1. a-InGaZnO4 (cooling rate 270 K/ps), In atom (bonded to 7 O; to 6 O without the defect; 2.92 Å from the defect) at interstitial H (charge -1; as a hydroxyl; nearest metals Zn at 2.3 Å, In at 2.5 Å, In at 2.6 Å, In at 2.7 Å and In at 2.9 Å): HSE06 on r2SCAN geometries (remark: such values missed their lab check, which had only other elements; a learned potential made the glass; metals trap two of the electrons, and in HSE06 such forms are almost never as stable as charge +1) QCC C_Q for In-115 -220 MHz
2. (2×1) reconstruction of clean Si(001), band of the antisymmetric stretch of H bonded to two Si (one mode per cell) at the reacting site after the step Si2H6(g) → Si2H5* + H* (at the two atoms of one dimer (bare Si and bare Ge)), slab model with a cell area of 2.4 nm²: GGA-PBEsol (remark: the product may have lower forms) wave number (harmonic) 1731 cm⁻¹